Calculated properties

Crystal & Symmetry & Case & Method & Result \\
\hline
Al1 Cu1 Hg2 Se4 & I$\bar{4}$2m & - & HLE17 & calculated minimum direct band gap 0.642 eV \\
thortveitite (Sc$_{2}$Si$_{2}$O$_{7}$) & C2/m & at 12 GPa & PBEsol & lowest optical phonon frequency at Γ (imaginary shown as negative) 116.5 cm-1 \\